Calculated properties

Hf1 S4 Sn1 (No. 164), 2 GPa
functional: PBE+D3(BJ)
harmonic average of the effective mass of holes over crystal directions: 0.577 mₑ

Al2 Bi2 Ga2 Se9 (No. 55)
functional: DFT-PBEsol
harmonic average of the effective mass of holes over crystal directions: 1.541 mₑ

S5 Se1 Zn6 (No. 156), (0001) in-plane biaxial strain of -3%, no out-of-plane cell relaxation
functional: GLLB-SC
harmonic average of the effective mass of holes over crystal directions: 0.452 mₑ

Y3TaO7 (C2221), +3% biaxial strain in the (001) plane
functional: revTPSS
harmonic average of the effective mass of holes over crystal directions: 1.808 mₑ